compound, space group, functional, result
CaV2O2F8, C2/m, r2SCAN+rVV10, bandgap pressure coefficient α_P -75.7 meV/GPa; computed volume deformation potential of the band gap a_V 1.91 eV; computed V(∂E_g^dir/∂V) 1.41 eV; K 25.2 GPa
CsC4O3SF9, P21, r2SCAN+rVV10, n(S 3p) per atom summed over filled states 1.6; centroid of the occupied S 3p PDOS (E_VBM = 0) -6.08 eV; n(F 2p) per atom summed over filled states 5.2; centroid of the occupied F 2p PDOS (E_VBM = 0) -5.45 eV